## ordered LiBa0.5Sr0.5GaN2 (P21/c)
r²SCAN+rVV10 results
magnetic moment per atom: 0.0 Bohr magnetons per atom

## Ca2ErO6Ta (Pc), U: 2, valence: 3
r²SCAN+U, with Er³⁺ and U = 2 eV results
r2SCAN+U energy of the highest occupied 4f state: -0.9 eV
r2SCAN+U energy of the lowest unoccupied 4f state: 4.3 eV

## BRuZr (Pmma)
r2SCAN meta-GGA results
density ρ: 8.48 g/cc
signed distance to the hull of all other phases (positive above): 46 meV/atom
crystal binding energy relative to isolated atoms: 6.82 eV atom⁻¹
density of states at the Fermi energy: 0.25 per eV per atom

## Ag3AsMg2O6 (P63/mcm)
HSE06 hybrid DFT results
theoretical energy band gap: 2.1 eV

## IrNi5Te4 (001) (Pm), without spin polarization
r2SCAN meta-GGA results
surface formation energy: 0.3 J/m2

## ClMgNaS (Pnma)
SCAN results
atomic volume: 22 Å³ per atom

## Tm3YBi4 (Pm-3m)
r2SCAN meta-GGA results
ΔH_f: -1.1 eV atom⁻¹

## LiNi3O6 (C2/m)
r2SCAN meta-GGA results
G-modulus: 49 GPa
modulus of elasticity: 122 GPa

## silicon diselenide (P42/nmc)
HSE06+D3 results
theoretical smallest valence-to-conduction band separation at the same k-point: 1.85 eV
theoretical band gap with SOC: 1.82 eV
density ρ: 4.32 g/cc
signed distance to the hull of all other phases (positive above): 34 meV/atom
measured: SiSe2 (Ibam): density 3.65 g/cm³; SiSe2 (phase not stated): band gap 2.4 eV

## Be4BO4N (R3m)
r2SCAN meta-GGA results
ΔH_f: -2.6 eV atom⁻¹

## Mn2Ga2Se5 (P-3m1)
r²SCAN+rVV10 results
sliding energy barrier: 1.47 meV Å⁻²

## dhcp Al (P63/mmc)
r2SCAN meta-GGA results
density ρ: 2.80 g/cc
signed distance to the hull of all other phases (positive above): 16 meV/atom
crystal binding energy relative to isolated atoms: 3.58 eV atom⁻¹
density of states at the Fermi energy: 0.35 per eV per atom
measured: Al (Fm-3m): cohesive energy 3.39 eV per atom (sublimation energy); Al (cubic, Fm-3m): density 2.702 g/cm³

## CsNi25Sn5Te10 (P4/m)
r²SCAN+rVV10 results
ΔH_f: -0.2 eV atom⁻¹

## NiV (P4/mmm)
the RPA on formation and cohesion (on r²SCAN's orbitals) results
random-phase-approximation (RPA) formation energy: -0.14 eV atom⁻¹

## Pb2Se3 (R-3m)
r²SCAN+rVV10 results
ΔH_f: -0.4 eV atom⁻¹

## SbTa3 (001) (P4/nmm), slab: large
r2SCAN meta-GGA results
H adsorption energy (r2SCAN): 0.52 eV

## AlCuMg2S4 (Pmn21)
r2SCAN meta-GGA results
G-modulus: 26 GPa
modulus of elasticity: 69 GPa

## FrAl2SbTe2 (P-4m2)
HSE06 hybrid DFT results
theoretical energy band gap: 1.6 eV

## Bi2La2Mg3NiO24Sr4Ta4 (P-1)
r2SCAN meta-GGA results
bulk elastic modulus: 151 GPa

## CrMg32O40V7 (P4/m)
r²SCAN+U results
atomic volume: 10 Å³ per atom

## AsGa2GeP3Zn (P212121)
r2SCAN meta-GGA results
effective static dielectric constant seen by a point charge: 12.3

## AlAs7Be8GdNa7O32 (C2)
r2SCAN meta-GGA results
bulk elastic modulus: 67 GPa

## Ac2O12Te3 (110) (C2/c)
r2SCAN meta-GGA results
surface formation energy: 0.6 J/m2

## ilmenite-type ZnTiO3 (R-3), (0001) surface
r2SCAN meta-GGA results
adsorption energy of intact CH4 (r²SCAN): -0.16 eV

## silicon dioxide (100) (I-42d)
r2SCAN meta-GGA results
remark: perhaps lowered by a distortion
surface formation energy: 1.7 J/m2
measured: SiO2 (amorphous): mean surface energy 0.259 J/m² (296 K, heat of solution)

## Cu3O19Ta7 (P63/m)
HSE06 hybrid DFT results
theoretical smallest valence-to-conduction band separation at the same k-point: 2.63 eV

## Co3GaTa2 (11-22) (P63/mmc)
r2SCAN meta-GGA results
E_vac − E_F: 4.4 eV

## Ni12Au7Ga4 (C2/m)
r2SCAN meta-GGA results
ΔH_f: -0.1 eV atom⁻¹

## AlBMn2 (P63/mmc)
r2SCAN meta-GGA results
magnetic moment per atom: 0.0 Bohr magnetons per atom

## CdPRaSe2Sm (Pnma)
r²SCAN+rVV10 results
minimum anti-site pair energy: 1.17 eV

## NbBO4 (I41/amd)
r2SCAN meta-GGA results
magnetic moment per atom: 0.0 Bohr magnetons per atom

## ordered Mg0.5Cd0.5S (P-4m2)
r2SCAN meta-GGA results
ΔH_f: -1.2 eV atom⁻¹